First-principles data

When a slab cut parallel to the (001) plane of silicon dioxide (about 9 Å thick) is calculated with PBEsol+D3(BJ), the ionization potential is 7.89 eV. We ran DFT (LDA) on a zirconium titanate(001) slab in P2/c (7.7 Å film) and found that its ionization potential is 6.36 eV. We ran DFT-PBE on the (0001) surface of Mo₃TlTe₃ (molybdenum thallium telluride) in P6₃/m (9.2 Å film) and found that its ionization potential is 4.46 eV. We ran DFT-r2SCAN on the (100) surface of AlGaN₂ (aluminum gallium nitride) in P4̄m2 (7.9 Å film) and found that its ionization potential is 5.69 eV.